{"compound": "ZrHfCN", "space_group": "P3m1, trigonal", "system": "neutral hafnium vacancy (next to 3 C and 3 N), 32-atom host supercell, chemical potentials taken from the elemental phases", "method": "LAK", "remark": "doubtful: it includes the strain energy of another functional's geometry", "formation enthalpy [eV]": 6.31}
{"compound": "Ru₂MoNb₃", "space_group": "P4/mmm, tetragonal", "system": "neutral niobium-on-ruthenium antisite defect, 24-atom host supercell, chemical potentials taken from the elemental phases", "method": "SCAN", "remark": "doubtful: it includes the strain energy of another functional's geometry", "formation enthalpy [eV]": -0.25}
{"compound": "Al₂Cu₄TiSc", "space_group": "P4/mmm, tetragonal", "system": "neutral copper vacancy, 32-atom host supercell, chemical potentials taken from the elemental phases", "method": "DFT-HSE06", "remark": "doubtful: it includes the strain energy of another functional's geometry", "formation enthalpy [eV]": 0.90}
{"compound": "Bi₄Ba₃Li₄", "space_group": "C2/m, monoclinic", "system": "neutral bismuth vacancy (6-fold site), 33-atom host supercell, chemical potentials taken from the elemental phases", "method": "DFT-PBEsol", "formation enthalpy [eV]": 2.50}
{"compound": "ScCoNiGa", "space_group": "F-43m", "system": "neutral Co-on-Sc antisite, 32-atom cell, from the pure elements", "method": "r2SCAN+rVV10", "formation enthalpy [eV]": 1.37}
{"compound": "LaKGeS₄", "space_group": "P2₁, monoclinic", "system": "neutral germanium vacancy, 28-atom host supercell, chemical potentials taken from the elemental phases", "method": "DFT (LDA)", "remark": "doubtful: it includes the strain energy of another functional's geometry", "formation enthalpy [eV]": 3.61}
{"compound": "Cr₃Ca₂O₈", "space_group": "C2/m, monoclinic", "system": "neutral oxygen vacancy (site 2 of 3), 26-atom host supercell, chemical potentials taken from the elemental phases", "method": "r2SCAN+rVV10", "remark": "doubtful: it includes the strain energy of another functional's geometry", "formation enthalpy [eV]": 3.29}
{"compound": "HfMoAs", "space_group": "P31m", "system": "neutral O interstitial, 27-atom cell, from the pure elements", "method": "r2SCAN+D3(BJ)", "formation enthalpy [eV]": -1.61}
{"compound": "ordered Ge₀.₂₅Si₀.₇₅", "space_group": "Pmm2, orthorhombic", "system": "neutral silicon vacancy (next to 2 Ge and 2 Si), 32-atom host supercell, Ge-rich regime", "method": "optB86b-vdW", "remark": "doubtful: it includes the strain energy of another functional's geometry", "formation enthalpy [eV]": 2.75}
{"compound": "ordered Mg₀.₂₅Zn₀.₇₅O", "space_group": "Cmmm, orthorhombic", "system": "neutral oxygen vacancy (next to 1 Mg and 5 Zn), 32-atom host supercell, chemical potentials taken from the elemental phases", "method": "AM05", "remark": "doubtful: it includes the strain energy of another functional's geometry", "formation enthalpy [eV]": 4.88}
{"compound": "Ba4Ag3Ga", "space_group": "Pmm2", "system": "neutral Ba vacancy (next to 5 Ag and 2 Ga), 32-atom cell, from the pure elements", "method": "DFT-r2SCAN", "formation enthalpy [eV]": 1.81}
{"compound": "Nb6FeAs2", "space_group": "P31m", "system": "neutral Nb vacancy (12-fold site), 27-atom cell, from the pure elements", "method": "DFT-HSE06", "remark": "doubtful: it includes the strain energy of another functional's geometry", "formation enthalpy [eV]": 2.49}
{"compound": "Ga₂Mo₃VC₂", "space_group": "P3m1, trigonal", "system": "neutral carbon vacancy (next to 6 Mo), 32-atom host supercell, chemical potentials taken from the elemental phases", "method": "optB88-vdW", "remark": "doubtful: it includes the strain energy of another functional's geometry", "formation enthalpy [eV]": -0.05}
{"compound": "Al₂CuPt", "space_group": "Fm3̄m, cubic", "system": "neutral platinum-on-aluminum antisite defect, 32-atom host supercell, chemical potentials taken from the elemental phases", "method": "DFT-PBEsol", "formation enthalpy [eV]": 0.13}
{"compound": "Mg2HfPd9", "space_group": "P4/mmm", "system": "neutral Pd-on-Mg antisite, 48-atom cell, from the pure elements", "method": "DFT-HSE06", "remark": "doubtful: it includes the strain energy of another functional's geometry", "formation enthalpy [eV]": 1.84}
{"compound": "NiCo₅Fe₂", "space_group": "I4/mmm, tetragonal", "system": "neutral nickel vacancy, 32-atom host supercell, chemical potentials taken from the elemental phases", "method": "DFT-PBEsol", "formation enthalpy [eV]": 2.20}
{"compound": "PdTa₂", "space_group": "P4/nmm, tetragonal", "system": "neutral tantalum vacancy (next to 1 Pd and 13 Ta), 24-atom host supercell, Ta-rich regime", "method": "DFT-r2SCAN", "formation enthalpy [eV]": 3.48}
{"compound": "ordered W₀.₅Mo₄.₅Ge₃", "space_group": "C2, monoclinic", "system": "neutral tungsten-on-germanium antisite defect (next to 9 Mo and 1 W), 32-atom host supercell, chemical potentials taken from the elemental phases", "method": "PET-OMAD-S (machine-learned potential)", "formation enthalpy [eV]": 1.27}
{"compound": "AgS₂", "space_group": "Pa3̄, cubic", "system": "neutral silver vacancy, 24-atom host supercell, S-rich regime", "method": "DFT (LDA)", "remark": "doubtful: it includes the strain energy of another functional's geometry", "formation enthalpy [eV]": 0.49}
{"compound": "Zn₂Cd₃S₄Te", "space_group": "Imm2, orthorhombic", "system": "neutral cadmium vacancy (site 3 of 3), 30-atom host supercell, chemical potentials taken from the elemental phases", "method": "DFT-HSE06", "remark": "doubtful: it includes the strain energy of another functional's geometry", "formation enthalpy [eV]": 4.74}
{"compound": "NbTaAl₂O₈", "space_group": "C2, monoclinic", "system": "neutral tantalum-on-aluminum antisite defect (site 2 of 2), 24-atom host supercell, chemical potentials taken from the elemental phases", "method": "DFT-PBEsol", "remark": "doubtful", "formation enthalpy [eV]": 2.98}
{"compound": "ordered Hf₀.₂₅Zr₀.₇₅N", "space_group": "P6̄m2, hexagonal", "system": "neutral zirconium vacancy (site 1 of 2), 32-atom host supercell, chemical potentials taken from the elemental phases", "method": "DFT (LDA)", "remark": "doubtful: it includes the strain energy of another functional's geometry", "formation enthalpy [eV]": 5.18}
{"compound": "RhCuLi₂O₄", "space_group": "P2/m, monoclinic", "system": "neutral lithium-on-rhodium antisite defect, 32-atom host supercell, chemical potentials taken from the elemental phases", "method": "DFT-PBEsol", "formation enthalpy [eV]": -0.88}
{"compound": "Ga₃Y₁₀As₃", "space_group": "P6̄2m, hexagonal", "system": "neutral arsenic vacancy, 32-atom host supercell, chemical potentials taken from the elemental phases", "method": "MACE-MPA-0 (machine-learned potential)", "formation enthalpy [eV]": 3.96}
{"compound": "TiZr₂N₂", "space_group": "C2/m, monoclinic", "system": "neutral nitrogen vacancy (next to 2 Ti and 4 Zr), 30-atom host supercell, chemical potentials taken from the elemental phases", "method": "DFT-PBEsol", "formation enthalpy [eV]": 4.31}
{"compound": "Cu₂IrMg₃", "space_group": "P3̄m1, trigonal", "system": "neutral magnesium vacancy (next to 7 Cu, 1 Ir and 6 Mg), 48-atom host supercell, chemical potentials taken from the elemental phases", "method": "DFT-r2SCAN", "formation enthalpy [eV]": 1.23}
{"compound": "Pt₃SnSSe₇", "space_group": "P3m1, trigonal", "system": "neutral platinum vacancy (site 1 of 3), 36-atom host supercell, chemical potentials taken from the elemental phases", "method": "MACE-MPA-0 (machine-learned potential)", "remark": "doubtful: it includes the strain energy of another functional's geometry", "formation enthalpy [eV]": 2.88}
{"compound": "Ti3Ir", "space_group": "Fm-3m", "system": "neutral B interstitial, 32-atom cell, Ir-rich", "method": "rev-vdW-DF2", "remark": "doubtful: it includes the strain energy of another functional's geometry", "formation enthalpy [eV]": 0.54}
{"compound": "Pb₄Mg₃S₃Se₄", "space_group": "R3m, rhombohedral", "system": "neutral lead vacancy (site 1 of 4), 42-atom host supercell, chemical potentials taken from the elemental phases", "method": "DFT-PBEsol", "remark": "doubtful: it relaxed to a cell whose proportions differ from the given one's by over 8%", "formation enthalpy [eV]": 1.68}
{"compound": "Ag₂CaGeSi", "space_group": "I4mm, tetragonal", "system": "neutral germanium-on-silicon antisite defect, 25-atom host supercell, chemical potentials taken from the elemental phases", "method": "DFT-r2SCAN", "formation enthalpy [eV]": -0.05}
{"compound": "Cu₄Sr₂GeP₃", "space_group": "P4̄m2, tetragonal", "system": "neutral phosphorus vacancy (5-fold site), 40-atom host supercell, chemical potentials taken from the elemental phases", "method": "DFT-r2SCAN", "formation enthalpy [eV]": 2.72}
{"compound": "Ga₄V₂Sc", "space_group": "I4/mmm, tetragonal", "system": "neutral vanadium-on-scandium antisite defect, 28-atom host supercell, chemical potentials taken from the elemental phases", "method": "DFT-r2SCAN", "formation enthalpy [eV]": 1.68}